First-principles data

Formula & Symmetry & Case & Method & Formation energy (charge +2, Fermi level at VBM) [eV] & Formation energy (charge +1, Fermi level at VBM) [eV] & Formation energy (charge 0, Fermi level at VBM) [eV] & Formation energy (charge -1, Fermi level at VBM) [eV] \\
\hline
Sr4Cu2O7 & P21/c & N on O's site, site 2a at 0 0 0, in equilibrium with the phases into which the crystal would decompose & r2SCAN with HSE06 band edges & 2.35 & 3.19 & 4.43 & 6.72 \\